Compound & Symmetry & Case & Theory & Remark & Result \\
\hline
VYGe(001) & P4/nmm, no. 129 & 7.6 Å thick film & r²SCAN+D3(BJ) & - & density of states N(E) averaged over approximately E$_F$ ± 0.2 eV 0.984 states/eV per atom; spin polarization ratio near the Fermi energy 12.03 %; largest atomic spin magnetic moment 0.028 μB \\
Zn$_2$IrSr(10$\bar{1}$0) & P6$_3$/mmc, no. 194 & 7.4 Å thick film & HSE06 & doubtful & density of states N(E) averaged over approximately E$_F$ ± 0.2 eV 0.265 states/eV per atom \\